{"formula": "monoclinic hafnia", "sg": "P2₁/c", "case": "Ni interstitial, spin-1/2 center with charge +3 and roughly C1 symmetry", "xc": "r2SCAN on HSE06 geometries", "integrated spin density summed over all Hf sites [electrons]": 0.00, "integrated spin density summed over all Ni sites [electrons]": 0.85, "integrated spin density summed over all O sites [electrons]": 0.14}